DFT results

Hg2MgSTe2 in I-4m2, #119, +1% equibiaxial strain in (110), other strain components zero by DFT-HSE06 => calculated Eg^dir 0.902 eV, strain energy 1.742 meV/atom, mean in-plane stress σ∥ (positive = tensile) 0.894 GPa
Cu2In2O2SSe in P4mm by DFT (LDA) => mean atomic volume 14.8 Å³ per atom
HgCu5 in P-62m, #189 by DFT-PBEsol (remark: without LO-TO splitting) => maximum zone-center phonon frequency (no LO-TO splitting) 226 cm-1
La3Ru2NiSn3 in P-62m, #189 by MACE-MPA-0 (machine-learned potential) (remark: doubtful: the cell is unstable against strain in DFT) => elastic modulus C44 32.40 GPa, Poisson's ratio (Hill) 0.345
fergusonite GdNbO4 by DFT-PBEsol => mean atomic volume 12.4 Å³ per atom
MgZrIn in P4/nmm, #129 by DFT-PBEsol => incompressibility 65 GPa
Nb3W5 in Im-3m, #229 by DFT-r2SCAN => a-axis lattice constant 6.422 Å, crystal density 15.02 g/cm³, mean NN distance 2.781 Å
Hf3S in P6322, #182 by DFT-r2SCAN => mean atomic volume 20.7 Å³ per atom
Pd2NiPtGe2 in P-4m2, #115 by DFT-HSE06 (remark: doubtful: it includes the strain energy of another functional's geometry) => formation energy -0.62 eV atom⁻¹
RaSr4O5 in C2/m, #12 by DFT-PBEsol (remark: doubtful) => effective mass of electrons 0.50 m₀
TiTaFeCo in F-43m, -2% biaxial strain in the (001) plane by DFT (LDA) => net spin moment 0.15 μ_B/atom
Ag4AlGa3S8 in C2, #5 by DFT-r2SCAN => effective mass of electrons 0.20 m₀
Ti2NiZn5 in I4/mmm, #139 by v2-sregTM => electronic DOS in a window of about ±0.2 eV centered on the Fermi energy 0.694 states/eV per atom
Sr5Ga5Pb in P-6m2, #187 by WC (remark: doubtful: it includes the strain energy of another functional's geometry) => formation energy -0.50 eV atom⁻¹
Ge2SeTe in Cm, #8 by DFT-HSE06 => calculated VBM–CBM gap 0.95 eV
BaF2 in P63/mmc, at 8 GPa by DFT-HSE06 => calculated VBM–CBM gap 7.86 eV; vs lab value: BaF2 (cubic fluorite, Fm-3m) at ambient pressure: band gap = 11.0 eV